| Crystal | Symmetry | System | Theory | Remark | Result |
|---|---|---|---|---|---|
| zinc blende GaN with Y on 4.17% of the cation sites | - | stress-free, one quasi-random Ga46Y2N48 cell | DFT (PBEsol) | not checked against measurements | lattice constant a 4.528 Å |
| Y-substituted wurtzite Al0.75Sc0.25N (8.33% cation-site substitution) | - | (0001) film at +3% biaxial strain, one quasi-random Al32Sc12Y4N48 cell | r2SCAN meta-GGA | not checked against measurements | lattice constant a 3.385 Å; lattice constant c 4.865 Å |
| wz-AlN:Zn,Ti with 16.7% Zn and 16.7% Ti as percentages of all cation sites | - | stress-free, one quasi-random Al32Zn8Ti8N48 cell | DFT-LDA | not checked against measurements | lattice constant a 3.142 Å; lattice constant c 4.985 Å |
| rhombohedral Sr2N | R-3m, no. 166 | - | r2SCAN meta-GGA | without dispersion, so weakly bound layers or chains may lie too far apart | lattice constant a (hexagonal axes) 3.836 Å; lattice constant c (hexagonal axes) 21.034 Å |